Simulation summary

MgZn3Se4 (P-43m), Cd on Zn's site, an ordered alloy; DD-RSH-CAM; shortest Cd–Se bond length, q = 0 2.60 Å; displacement of Cd from the lattice site in charge state 0 0.00 Å
2H-MoSe2 (P63/mmc), Cd on Mo's site; HSE06; shortest Cd–Se bond length, q = 0 2.69 Å; displacement of Cd from the lattice site in charge state 0 0.17 Å; shortest Cd–Se bond length, q = -1 2.69 Å; displacement of Cd from the lattice site in charge state -1 0.09 Å; shortest Cd–Se bond length, q = -2 2.68 Å; displacement of Cd from the lattice site in charge state -2 0.09 Å